First-principles data

amorphous InGaZnO4 with 6.9 OH per nm², O atom (in C6H15O3Ti; bonded to H and Ti; accepting an H bond from O) of the adsorbed product of the step O-Ti(OiPr)3* + H2O → O-Ti(OH)(OiPr)2* + iPrOH (earlier: Ti(OiPr)4 binds at O-H and loses OiPr as iPrOH), coverage 0.86 per nm²
functional: r2SCAN on r2SCAN+rVV10 geometries
remark: one small patch, and a learned potential made the glass; the surface is metastable, as it has a lower form; the product may have lower forms
Bader charge on O in the ground state: -1.25 e
O Bader charge (core-hole state, incl. hole charge): -0.98 e
change in adsorbate Bader electron population from the ground state to the core-hole state (overestimates electron transfer): 0.21

(Ca, O)-codoped zb-Al<sub>0.75</sub>Sc<sub>0.25</sub>N (Ca on 2.08% of cation sites, O on 2.08% of anion sites), cell and ions relaxed to zero stress, single Al<sub>35</sub>Sc<sub>12</sub>CaN<sub>47</sub>O SQS cell
functional: HSE06 on r2SCAN+rVV10 geometries
remark: not checked against measurements
energy above the wurtzite phase: 113.1 meV per formula unit

homogeneous gas reaction in which Ru(CO)<sub>4</sub> oxidatively adds GeH<sub>4</sub> to afford RuH(GeH<sub>3</sub>)(CO)<sub>4</sub>
functional: PBE0-D3(BJ)//ωB97X-D3(BJ)
remark: the same calculation in ωB97M-V missed its lab check on transition metals' reaction enthalpies
Δ<sub>r</sub>H(298 K): -147.9 kJ mol⁻¹

one Co atom on free-standing single-layer 1T-PtSe<sub>2</sub> with one Pt atom removed
functional: rev-vdW-DF2 on r2SCAN+rVV10 geometries
remark: the same calculation in r2SCAN+rVV10 missed its lab check; the top is a crossing of two electronic states
transition-state energy of through-layer migration, adatom on the pristine layer as reference: 0.06 eV

one Ge interstitial in carbon-doped oxide (SiCOH) with one in four bridges being CH<sub>2</sub>, charge state q = 0, arithmetic mean over cells
functional: DFT-r2SCAN
remark: the glass is a bond-switching model
Bader charge on the germanium (Ge) atom before migration: 1.08 e
net spin moment at the initial site of the migration path: 0.0 μB
nearest-neighbour distance of Ge in the initial state of migration: 1.57 Å
strain energy of the glass in the initial state of migration: 6.30 eV

amorphous In-Zn oxide (In:Zn = 1:2), O atom (bonded to 1 In and 3 Zn; to 5 Zn without the defect; 3.77 Å from the defect) at interstitial H (charge -1; as a hydroxyl; nearest metals Zn at 2.5 Å, Zn at 2.5 Å, In at 2.7 Å, In at 2.9 Å and Zn at 3.0 Å)
functional: DFT-r2SCAN
remark: such values missed their lab check; a learned potential made the glass; it may ionize in a larger cell; metals trap two of the electrons, and in HSE06 such forms are almost never as stable as charge +1; includes a lasting rearrangement of the glass
¹⁷O NMR quadrupolar coupling parameter C_Q: 2.10 MHz
asymmetry parameter η of the electric field gradient tensor: 0.39

bare Al(111) substrate, ordered monolayer of the amine C4H11N (R-NH2 → RNH2*, R = butyl), surface density 3.63 molecules per nm², 1 in each cell
functional: rev-vdW-DF2
remark: this kind of calculation missed its lab check
height of the monolayer's topmost atom above that of the uncoated surface, excluding hydrogen atoms: 5.4 Å

clean GaN(10-10) surface, ordered monolayer of the amine C8H19N (R-NH2 → RNH2*, R = octyl)
functional: BEEF-vdW on rev-vdW-DF2 geometries
remark: not checked against measurements; a small difference, which magnifies errors; at one density or more, protons moved, so the layer isn't quite the equation's product
ΔE<sub>rxn</sub> per additional molecule for a coverage change from 2.43 to 3.04 nm⁻² (exothermic if negative): -3.5 eV
ΔE<sub>rxn</sub> per additional molecule for a coverage change from 3.04 to 4.06 nm⁻² (exothermic if negative): -1.3 eV